Calculated properties

monoclinic Rb2KBiF6 in C2/m by DFT-HSE06 → electronic permittivity 2.08, lowest optical vibration -27 cm⁻¹, top vibration frequency 438 cm⁻¹
AuPbSn in F-43m by DFT-PBEsol → computed band gap 0.0 eV
RbBa(CO3)F in P-6m2 by G0W0@r2SCAN → least direct gap by G0W0 from r2SCAN 7.25 eV, excess of the least direct gap over the band gap by G0W0 from r2SCAN 0.00 eV
rhombohedral RbLaO2 in R-3m by r2SCAN, of the electrons alone, at long wavelengths → refractive index 1.878, birefringence 0.152
trigonal NaTc3O9 in P-3m1 by DFT-r2SCAN → root-mean-square Fermi velocity 6.95 10⁵ m/s
BaRhH2 in P4/mmm by r2SCAN+rVV10 → highest plasma frequency of any direction 5.99 eV, difference between the highest and the lowest plasma frequency 3.62 eV
LaGeH in Cmcm by linear response in r2SCAN → electron-phonon coupling λ 0.25
Ba3CaPt2 in R3m by DFT-r2SCAN → density 5.57 g/cm³, energy above competing phases 47 meV/atom, cohesive energy 3.96 eV/atom, states at Fermi level 0.38 per eV per atom
rhombohedral Th2CSb in R-3m by vdW-DF3-opt2 → density 10.06 g/cm³, energy above competing phases 81 meV/atom, states at Fermi level 0.82 per eV per atom
tetragonal TiNb2B2 in P4/mbm by DFT-PBEsol → resistivity at 300 K of a square wire 8 nm wide 30.0 μΩ cm
rhombohedral BaHf(BO3)2 in R-3, temperature: 300 by DFT-r2SCAN → lattice thermal conductivity in its best direction at 300 K by the Boltzmann equation in r2SCAN 2.46 W/(m K), lattice thermal conductivity in its worst direction at 300 K by the Boltzmann equation in r2SCAN 1.29 W/(m K), ratio of the best direction's lattice thermal conductivity to the worst's at 300 K by the Boltzmann equation in r2SCAN 1.90, mean lattice thermal conductivity with one isotope of each element at 300 K by the Boltzmann equation in r2SCAN 2.10 W/(m K), mean width of the phonons, as a share of their frequency, in r2SCAN at 300 K 4.8 %, free path beyond which half of the heat is carried at 300 K by the Boltzmann equation in r2SCAN 4.4 nm
hexagonal Mg3Pd2AgIn3 in P-62m by DFT-PBE → net moment 0.0 μB/atom
rhombohedral LiTh2Ru3 in R-3m by DFT-r2SCAN → largest atomic moment 0.70 μB, magnetisation 0.00 T, size of the spin polarisation at Fermi level 0.0 %, lead of parallel spins over the best other order -5 meV per magnetic atom
tetragonal BaZnSnS4 in I-4 by vdW-DF-cx → energy of formation -1.1 eV/atom
NaYS2 in R-3m by DFT-r2SCAN → net moment 0.0 μB/atom
rhombohedral Nb2Ga7C in R-3m, wavelength: 532, thickness: 10 by PBEsol, for the best-conducting or the mean polarisation → energy of the lowest plasmon for the best-conducting or the mean polarisation 15.15 eV
hexagonal CaAgAs in P-62m by DFT-r2SCAN → density 5.77 g/cm³, energy above competing phases -43 meV/atom, cohesive energy 3.51 eV/atom, states at Fermi level 0.00 per eV per atom
orthorhombic CsAuS in Cmcm by vdW-DF-cx → volume 32 Å³/atom
tetragonal Ti5CoGa4 in P4/mmm by r2SCAN, from the Fermi surface → mean plasma frequency 3.53 eV
orthorhombic ordered YSn0.75Si0.25 in Amm2 by linear response in PBEsol → electron-phonon coupling λ 0.28
tetragonal Mg4AlPS4 in I-4 by DFT-HSE06 → computed least direct gap 3.45 eV
cubic LiCaSb in F-43m by r2SCAN, of the electrons alone, at long wavelengths → birefringence 0.000, refractive index 2.516
triclinic AuIBr2Cl2 in P-1 by DFT-r2SCAN → field gradient Vzz at I 189.12 10²¹ V/m², asymmetry η of the gradient at I 0.11, frequency of ¹²⁷I's highest NQR line 941.3 MHz
Ca4In2N in Cmmm by DFT-r2SCAN → net moment 0.0 μB/atom